Calculated properties

compound	space group	theory	result
cubic Ru6Zr2C	Fm-3m	r²SCAN	imaginary part of the interband dielectric function at 0.5 eV 97; imaginary part of the interband dielectric function at 0.75 eV 51; imaginary part of the interband dielectric function at 1 eV 37; imaginary part of the interband dielectric function at 1.25 eV 23; imaginary part of the interband dielectric function at 1.5 eV 18; imaginary part of the interband dielectric function at 2 eV 19
rhombohedral In2Ag4MgLa	R-3m	r²SCAN	imaginary part of the interband dielectric function at 3 eV 12; imaginary part of the interband dielectric function at 5 eV 4.7
Mg4Pd2In3	C2/m	r²SCAN	imaginary part of the interband dielectric function at 3 eV 11; imaginary part of the interband dielectric function at 5 eV 3.7
rhombohedral Cr3Mg3O8	R-3m	r²SCAN+U	imaginary part of the interband dielectric function at 0.5 eV 8.9; imaginary part of the interband dielectric function at 0.75 eV 2.6; imaginary part of the interband dielectric function at 1 eV 0.33; imaginary part of the interband dielectric function at 1.25 eV 0.19; imaginary part of the interband dielectric function at 1.5 eV 0.27; imaginary part of the interband dielectric function at 2 eV 0.53